Computed values

* amorphous HfO2/amorphous SiO2 heterostructure, Hf atom (bonded to 8 O at 2.07 to 2.54 Å; 1.5 Å into the amorphous HfO2 from the interface) in a stack: PBEsol ΔSCF on HSE06 geometries (remark: atoms' shifts narrowly missed their lab check; one small model of the interface; the frozen core made Hf's shifts 21% too large in test molecules) ΔEB(Hf 4f) referenced to the average line position inside the a-HfO2 layer 0.49 eV, Hf 4f binding energy shift without final-state screening, measured from the average line inside the amorphous HfO2 0.49 eV, final-state contribution to the Hf 4f core-level shift relative to the mean line inside the amorphous HfO2 0.00 eV
* bare Mo(110) surface, band of the up-and-down vibration of H bonded to three Mo (mixed with the in-plane vibration of H bonded to three Mo; one mode per cell) at the reacting site after the step EtSH → SEt* + H* (EtSH dissociates at a bond to H), 1.1 nm² cell: r²SCAN+rVV10 (remark: such values missed their lab check in r2SCAN+rVV10; the product may have lower forms) harmonic normal-mode frequency 1244 1/cm, harmonic frequency with H replaced by D 884 1/cm
* gas-phase dissociative electron attachment e⁻ + GeMe(OMe)2 → Ge(OMe)2 + CH3⁻: r²SCAN-D4//ωB97X-D3(BJ) (remark: not checked against measurements) thermochemical onset at 0 K 1.09 eV
* O interstitial defect in amorphous InGaZnO4, cooling rate = 270 K/ps, at a site where it rests at charge 0 as a peroxide ion, with O bonded to Zn at 2.00 Å, In at 2.09 Å, and O bonded to In at 2.12 Å, Zn at 2.27 Å, Zn at 2.32 Å: r2SCAN meta-GGA (remark: a learned potential made the glass; not checked against measurements, and a related check on crystals missed; a single hole may be bound too weakly; one site in one model; includes a lasting rearrangement of the glass; the holes would rather be in the valence band) effective correlation energy U 1.18 eV
* Hf0.5Zr0.5O2 with the monoclinic P21/c structure, Sc acceptors on 6.25% of the cation sublattice, O-site vacancies (1.56%) providing charge compensation, clamped to the polar phase's (001) plane at +1% biaxial strain, in its own lowest orientation, one quasi-random Hf15Zr15Sc2O63 cell: r2SCAN meta-GGA (remark: not checked against measurements) calculated bandgap (counting any defect levels) 4.01 eV
* amorphous 1:3:6 indium-gallium-zinc oxide, Ga atom (bonded to 5 O; 2.38 Å from the defect) at interstitial H (charge +1; as a hydroxyl; nearest metals Zn at 2.4 Å, Ga at 2.4 Å, Ga at 2.5 Å, Ga at 2.5 Å and Zn at 2.6 Å): r2SCAN meta-GGA (remark: such values missed their lab check; a learned potential made the glass; includes a lasting rearrangement of the glass; the sign means little, as η is near 1) ⁷¹Ga quadrupole coupling constant (C_Q) -16.5 MHz, electric field gradient asymmetry parameter 0.90
* zinc oxide, complex formed by a Na-for-Zn substitution and an Al-for-Zn substitution, charge 0, atom: Na with 4 O at 2.16 to 2.23 Å, part of the defect: r²SCAN ΔSCF (remark: such values missed their lab check, which had only other elements) Na 1s core-level binding energy shift relative to substitutional Na on the Zn site in charge state -1 0.57 eV, initial-state contribution to the Na 1s core-level shift relative to substitutional Na on the Zn site in charge state -1 0.55 eV, final-state screening term in ΔEB(Na 1s) relative to Na_Zn(q = -1) 0.02 eV
* *COOH → *COH + *O over Ru(10-15): harmonic transition-state theory on r²SCAN+rVV10//rev-vdW-DF2 (remark: the same calculation in rev-vdW-DF2 missed its lab check on barriers) log10(kf/s⁻¹) at 200 °C 2.4, log10(kf/s⁻¹) at 300 °C 4.2, log10(kf/s⁻¹) at 400 °C 5.4, base-10 logarithm of the per-site reverse rate constant in s⁻¹ at 300 °C and unit coverages -2.4
* decomposition of chemisorbed or physisorbed CH3CH2CH to surface-bound CH3CH2C and H on Al/Sc-terminated Al3Sc(111): harmonic transition-state theory on rev-vdW-DF2 (remark: this method missed its lab check on barriers) log10(kf/s⁻¹) at 200 °C 1.3, log10(kf/s⁻¹) at 300 °C 3.5, log10(kf/s⁻¹) at 400 °C 5.0, base-10 logarithm of the per-site reverse rate constant in s⁻¹ at 300 °C and unit coverages 7.2
* amorphous Ga-Zn oxide (Ga:Zn = 2:1), O atom (bonded to 2 Ga and 1 Zn at 1.83 to 2.07 Å), defect-free, quenched sample 1: LAK on r²SCAN geometries (remark: such values missed their lab check; a learned potential made the glass) ¹⁷O quadrupolar coupling constant C_Q 4.02 MHz
* rhodium, Rh-vacancy-assisted migration of Rh-site Au, path: the lowest for long-range travel: RPBE (remark: the same calculation in PBEsol missed its lab check) minimum eigenvalue of ΔPij = Pij(saddle) − ⟨Pij(ground state)⟩, averaged over orientations, P being the elastic dipole tensor (positive for expansion) -1.0 eV, intermediate principal component of the activation elastic dipole, saddle point minus orientation-averaged ground state (positive if it expands the crystal) 2.4 eV, max. principal value of the migration dipole tensor, transition state minus orientational average of the ground state (> 0 for expansion) 12.6 eV
* pristine Cu(111), O atom (in CH3O; bonded to C, and to 3 Cu of the surface) of reacted Ge(OMe)4 (split into C3H9GeO3 (on Cu) and CH3O (on Cu)), coverage 1.14 per nm²: r²SCAN ΔSCF on r²SCAN+rVV10 geometries (remark: its lab check passed, but had no case like this; other products may be lower) EB(O 1s) (EF = 0, calibrated to one experimental line) 530.91 eV
* the reaction CH2C* → CH2* + C* on Ni(111): RPBE//rev-vdW-DF2 reaction barrier measured from the adsorbed reactant 1.76 eV
* bare monoclinic ZrO2(001), etch step *Zr + *OH + HF(g) → *Zr-F + H2O(g) (HF turning OH into H2O; once the site has reacted with 1 HF), 1.07 nm² cell: r²SCAN+rVV10 (remark: the surface is metastable, as it has a lower form) zirconium-fluorine distance in the transition-state geometry, for the bond that forms 2.19 Å, oxygen-hydrogen distance in the transition-state geometry, for the bond that forms 1.26 Å, F-H separation at the saddle point (bond broken in the reaction) 1.12 Å, r‡(O-Zr), shorter of two cleaved bonds 2.31 Å, O-Zr interatomic distance at the saddle point, longer of two bonds the reaction breaks 2.32 Å, lower bound on the imaginary frequency of the transition state 458 1/cm
* amorphous 1:3:2 indium-gallium-zinc oxide, O atom (bonded to 1 In, 2 Ga and 1 Zn; to 2 Ga and 1 Zn without the defect; 3.64 Å from the defect) at an O vacancy (charge +2; the missing O was bonded to 1 In and 2 Ga; nearest metals Ga at 2.3 Å, In at 2.3 Å, Ga at 2.8 Å, Ga at 3.2 Å and Ga at 3.2 Å): r2SCAN meta-GGA (remark: such values missed their lab check; a learned potential made the glass) ¹⁷O quadrupolar coupling constant C_Q 3.78 MHz, electric field gradient asymmetry parameter 0.36
* hydroxylated m-HfO2(-111) slab with 2.3 singly coordinated and 2.3 bridge-bonded OH groups per nm² of surface, N atom (in C2H6HfN; bonded to 2 C and Hf) of the adsorbed product of the step O-H* + (O)2Hf(NMe2)2* → (O)3Hf(NMe2)* + HNMe2 (earlier: Hf(NMe2)4 binds at O-H and loses NMe2 as HNMe2, then the grafted group loses NMe2 as HNMe2 to another O-H), coverage 0.76 per nm²: r²SCAN ΔSCF on r²SCAN+rVV10 geometries (remark: not checked against measurements; the product may have lower forms) shift of the nitrogen 1s binding energy from that of nitrogen bonded to 2 C and one Hf in tetrakis(dimethylamino)hafnium vapour -0.49 eV, nitrogen 1s chemical shift (initial-state part, relative to nitrogen bonded to 2 C and Hf in TDMAH vapour) 0.25 eV, electronic relaxation contribution to the nitrogen 1s core-electron binding energy shift relative to N bound to 2 C and Hf in gas-phase Hf[N(CH3)2]4 -0.74 eV
* amorphous In2O3, O atom (bonded to 4 In; 3.28 Å from the defect) at an O vacancy holding one H (charge +1; as H on metal; the missing O was bonded to 4 In; nearest metals In at 1.8 Å, In at 2.6 Å, In at 2.6 Å, In at 3.6 Å and In at 3.6 Å): r2SCAN meta-GGA (remark: such values missed their lab check; a learned potential made the glass; includes a lasting rearrangement of the glass) ¹⁷O quadrupolar coupling constant C_Q -1.75 MHz, electric field gradient asymmetry parameter 0.83
* gallium nitride, complex formed by a Ga-site vacancy and a F-for-N substitution, charge 0, spin 1/2, about C1 symmetry, nucleus: Ga with 4 N at 1.93 to 1.95 Å, 1.93 Å from the atom with the most spin: DD-PBE0 on HSE06 geometries (remark: the isotropic part lacks core polarization) Fermi contact term for ⁶⁹Ga -93.1 MHz, axial hyperfine coupling constant b of ⁶⁹Ga (with A∥ = a + 2b) 3.68 MHz
* amorphous oxide of In and Ga in the atomic ratio 3:1, In atom (bonded to 6 O; 3.88 Å from the defect) at an O vacancy (charge 0; the missing O was bonded to 2 In and 1 Ga; nearest metals Ga at 1.6 Å, In at 2.0 Å, In at 2.2 Å, Ga at 3.0 Å and In at 3.5 Å): r2SCAN meta-GGA (remark: not checked against measurements; a learned potential made the glass; with the core hole its sign may differ) initial-state indium 1s core-electron binding energy minus its mean value in the film without defects -0.33 eV, initial-state In 1s core-level binding energy shift relative to the same atom in the defect-free structure 0.01 eV
* NbSi2 [P6222], antisite disorder, long-range order parameter 0.90, where 1 is ordered and 0 random: LDA on PBEsol geometries N(EF) 0.38 states/(eV atom), ΔE per atom with respect to the ideal crystal 0.130 eV atom⁻¹
* the reactant complex of the gas-phase abstraction MoF6 + SiCl3 → MoF5 + SiCl3F, doublet: r²SCAN-D4//ωB97X-D3(BJ) (remark: not checked against measurements) H_rel (298 K, separated reactants as zero) -6.1 kJ/mol
* 4H-SiC [P63mc], O on C's site next to interstitial F, 4H polytype, charge 0, spin 1/2, on the quasi-cubic site of C, about Cs symmetry, nucleus: Si with 3 C at 1.84 to 1.85 Å and 1 F at 1.98 Å, with the most spin: PBEsol on HSE06 geometries (remark: the isotropic part lacks core polarization) ²⁹Si a_iso -57.7 MHz, anisotropic ²⁹Si hyperfine constant b (A∥ = a + 2b) -37.0 MHz
* wurtzite BeO [P63mc], Si on Be's site, neutral, 1e20 defects/cm³, averaged over directions: r²SCAN + T-matrix and Boltzmann transport (remark: this method missed its lab check) LTC at room temperature with the defect modelled solely by its mass difference ΔM 229 W/(m·K), lattice thermal conductivity at room temperature with defect scattering from force-constant changes only 129 W/(m·K)
* gaseous GaCl(NEtMe), name: chloro(ethylmethylamido)gallium: binary-encounter-Bethe (BEB) theory on Hartree-Fock orbitals with an ωB97M-V threshold (remark: not checked against measurements) rate coefficient for ionization by electron impact (Maxwell–Boltzmann distribution, k_BT_e = 2 eV) 4.6e-16 m³/s, rate coefficient for ionization by electron impact (Maxwell–Boltzmann distribution, k_BT_e = 3 eV) 3.4e-15 m³/s, rate coefficient for ionization by electron impact (Maxwell–Boltzmann distribution, k_BT_e = 5 eV) 2.1e-14 m³/s, rate coefficient for ionization by electron impact (Maxwell–Boltzmann distribution, k_BT_e = 10 eV) 1.1e-13 m³/s